First-principles data

Compound; Space group; Theory; Tuned share of exact exchange at short range [%]; Spread of the Wannier function that it's tuned on [Å²]
scheelite-type O4SrW; -; an optimally tuned hybrid (PBE-based); 25.4; 1.08
BaKSb; P6_3/mmc; an optimally tuned hybrid (PBE-based); 25.0; 4.38
alpha-NaFeO2-type SrHfN2; R-3m; an optimally tuned hybrid (PBE-based); 16.0; 2.03
Cs2I6NaY; Fm-3m; an optimally tuned hybrid (PBE-based); 49.7; 2.51
titanite-type AlCaO5Ta; -; an optimally tuned hybrid (PBE-based); 29.8; 1.05
Li2Pd3O7; P3; an optimally tuned hybrid (PBE-based); 18.4; 0.83
thiogallate-type Al2CdSe4; -; an optimally tuned hybrid (PBE-based); 36.1; 2.79
CO3Sr; R3m; an optimally tuned hybrid (PBE-based); 42.1; 2.90
SrIF; P4/nmm; an optimally tuned hybrid (PBE-based); 46.6; 2.82
CuNaTe; P4/nmm; an optimally tuned hybrid (PBE-based); 33.8; 3.18
AgSeTl; Pnma; an optimally tuned hybrid (PBE-based); 21.6; 6.20
Br3Y; R-3; an optimally tuned hybrid (PBE-based); 47.8; 1.75
LuO4ScSr; Cmc2_1; an optimally tuned hybrid (PBE-based); 26.6; 1.24
Cs2P2Pt; Cmcm; an optimally tuned hybrid (PBE-based); 19.1; 2.01
CdO7S2; P2_1/c; an optimally tuned hybrid (PBE-based); 36.7; 0.87
OSn; P2_13; an optimally tuned hybrid (PBE-based); 32.3; 2.53